We ran r²SCAN+D3(BJ)-ATM on anatase TiO2 in I41/amd (+4.5% shear strain between [001] and [100]) (remark: doubtful: the differences between the cells may be largely numerical noise or rounding) and found that its ε_s is 45. Experiment gives unstrained TiO2 (anatase, I41/amd) a static permittivity of 31.

We ran PET-OMat-S (machine-learned potential) on FeNi4 in Immm (+1.5% biaxial strain in the (100) plane) and found that its mean atomic volume is 11 A^3/atom.